CaLi2As2 in P-3m1, on the lattice of CaCu2As2 | AM05 | density of states N(E) averaged over approximately EF ± 0.2 eV 0.760 states/eV per atom
Hf3Zn2In in P4/mmm, tetragonal, -0.5% uniaxial strain along [001] | HSE06 | density of states N(E) averaged over approximately EF ± 0.2 eV 0.639 states/eV per atom | E_strained − E_unstrained 0.207 meV per atom | longitudinal stress in uniaxial tension (+) or compression (−) -0.434 GPa
MgZr3 in I4/mmm, tetragonal, +0.75% biaxial strain in the (001) plane | HSE06 (remark: doubtful: the average over energy may be far from the value at the Fermi level itself, and can even change the other way) | density of states N(E) averaged over approximately EF ± 0.2 eV 0.575 states/eV per atom
La2ScAg in P4mm, tetragonal | vdW-DF | density of states N(E) averaged over approximately EF ± 0.2 eV 1.570 states/eV per atom | average band velocity magnitude at EF 2.484 10⁵ m/s